First-principles data

Crystal & Symmetry & System & Theory & Remark & Result \\
\hline
PdGeS$_3$ & C2/m & Cr-for-Pd substitution (CrPd), in the growth environment that most promotes this defect & r2SCAN+rVV10 with HSE06 band edges & further charges may be stable & formation energy with Fermi level in mid gap 0.83 eV \\
KNaThF6 & P-3 & (0001) surface, ending in K over 3 F, from the bulk band edges & HSE & - & ionization potential 8.8 eV \\
rock salt MgSe & - & Fe-for-Mg substitution (FeMg) & r2SCAN with HSE06 band edges & - & unpaired electrons (charge +1) 5; unpaired electrons (charge 0) 4; unpaired electrons (charge -1) 3 \\
Cu$_6$SnWSe$_8$ & F$\bar{4}$3m & Se self-interstitial (Se$_{i}$), in the growth environment that most promotes this defect & r2SCAN with HSE06 band edges & further charges may be stable & formation energy with Fermi level at valence band top (charge 0) 2.11 eV; formation energy with Fermi level at valence band top (charge -1) 3.65 eV \\
Y$_6$PtSe$_2$S$_3$(100) slab & C2/m & terminated by Y$_2$SeS over Y$_2$PtS & r²SCAN & - & work function 2.5 eV \\
W2C & Pbcn & W migration by the vacancy mechanism, path: the easiest & r2SCAN on a learned potential's paths & - & migration barrier 2.69 eV \\
HfSiO4 & I41/amd & F on O's site next to Ti on Hf's site & PBE0 & - & binding energy (positive if they attract) (F_O(+1) + Ti_Hf(0) → F_O–Ti_Hf(+1)) 0.30 eV; binding energy (positive if they attract) (F_O(+1) + Ti_Hf(-1) → F_O–Ti_Hf(0)) 0.84 eV \\
Bi$_6$Cr$_2$O$_{15}$(110) slab & Ccc2 & terminated by O over Cr, O, O, O, Bi, O and Bi & r²SCAN & - & filled surface states above valence top 0.35 eV; tensile surface stress averaged over directions 0.1 N/m \\
AuAsO4 & C2/c & (021) surface, ending in O over half a plane of Au and As & r²SCAN & - & surface energy 1.0 J/m² \\
Zn$_{0.75}$Mg$_{0.25}$Se & P6$_3$mc & random solid solution & r2SCAN+rVV10 & - & formation energy -1.0 eV per atom \\
BaTaF7 & Pa-3 & Mo on Ta's site & r2SCAN with HSE06 band edges & Its formation energy is below zero at every Fermi level, so either the crystal takes up this defect in bulk, or a competing phase that would limit it isn't listed & emission width at 300 K (hole capture at charge 0) 0.73 eV \\
InBF$_4$(100) slab & Pnma & terminated by F (out of BF) over B (out of BF) and 2 F & r²SCAN & - & surface energy 0.1 J/m² \\